Computed values

Crystal & Symmetry & Case & experiment & Theory & Result \\
\hline
monoclinic Nb-V-Au compound Nb$_3$VAu$_2$ & C2/m, #12 & - & - & PBEsol & volume 16.5 Å³ per atom \\
trigonal Ti$_9$Mn$_3$CN$_2$ & P$\bar{3}$m1, #164 & - & - & MACE-MPA-0 (machine-learned potential) & energy of formation -0.65 eV per atom \\
rhombohedral BiAlO$_3$ & - & - & - & r²SCAN & energy of formation -2.32 eV per atom \\
Pt3Nb2S8 & P-3m1 & - & - & r²SCAN+rVV10 & calculated smallest direct gap 2.020 eV \\
orthorhombic HgPb$_3$Se$_2$Te$_2$ & Cmmm, #65 & - & - & GFN1-xTB (tight binding) & volume 27.5 Å³ per atom \\
Mg3Hg4Se2Te5 & R3m & at 2 GPa & - & HSE06 & lattice constant a 4.461 Å; lattice constant c 75.86 Å; density 6.368 g/cm³; mean distance to the nearest neighbour 2.699 Å; shortest distance from Mg to its first shell of neighbours 2.548 Å; longest distance from Mg to its first shell of neighbours 2.766 Å \\
monoclinic Ga$_3$AlN$_2$As$_2$ & Pm, #6 & +2% (001) biaxial strain, out-of-plane dimension fixed & - & r²SCAN & density of states within about 0.2 eV of the Fermi level 0.020 states/eV per atom; energy relative to the unstrained cell 9.431 meV/atom; mean in-plane stress, positive in tension 4.488 GPa \\
rhombohedral cadmium cyanamide (CdCN$_2$) & R$\bar{3}$m, #166 & -2.4% (0001) biaxial strain, out-of-plane dimension fixed & - & r²SCAN & mean electron mass 0.71 electron masses \\
rhombohedral cesium chromium selenide CsCrSe$_2$ & R$\bar{3}$m, #166 & - & - & LDA & largest spin moment on one atom 2.988 μB \\
orthorhombic SrNiPdGeSi & Pma2, #28 & - & - & HSE06 & energy of formation -0.64 eV per atom \\
trigonal hafnium oxide Hf$_2$O & P$\bar{3}$m1, #164 & - & - & r²SCAN & density of states within about 0.2 eV of the Fermi level 0.223 states/eV per atom; mean Fermi velocity 6.765 10⁵ m/s; shear modulus (Hill average) 114.0 GPa; Young's modulus (Hill average) 285.6 GPa; elastic constant C11 344.7 GPa; elastic constant C12 111.4 GPa \\
8H-zinc sulfide & - & ε$_{biax}$ = -2.4% in the (11$\bar{2}$0) plane & unstrained ZnS (8H, P63mc): band gap 3.83 eV & N12 & calculated band gap 2.50 eV \\
PbMgS2 & P3m1 & at 4 GPa & - & PBEsol & hole mass (harmonic mean over directions) 0.555 m_e \\
rhombohedral thallium iron fluoride TlFeF$_6$ & R$\bar{3}$, #148 & - & - & PBEsol & volume 14.2 Å³ per atom \\
trigonal hafnium tantalum titanium nitride Hf$_3$Ta$_2$TiN$_6$ & P3m1, #156 & - & - & AM05 & density of states within about 0.4 eV of the Fermi level 0.269 states/eV per atom \\
triclinic W-Co-Rh compound W$_2$CoRh & P1, #1 & P1 ordering, 50% unlike pairs & - & r²SCAN & volume 13.8 Å³ per atom \\